Computed values

Task: estimate the r2SCAN meta-GGA result for Sr2CaNpO6 [P21/c].
Answer: absolute value of the spin moment μ_S at the Np site (SOC included) 0.94 μB and total spin magnetic moment with spin-orbit coupling 0.95 μB per formula unit

Task: estimate the r2SCAN meta-GGA result for barium platinum scandium oxide (Ba₃Pt₂ScO₉) [P3̄m1, No. 164].
Answer: absolute value of the spin moment μ_S at the Pt site (SOC included) 0.00 μB and total spin magnetic moment with spin-orbit coupling 0.00 μB per formula unit